Simulation summary

Calculations on a (110) slab of alpha-MoSi2 (9.1 Å thick film) with GGA-PBE yield a γ_surf of 2.1 J/m².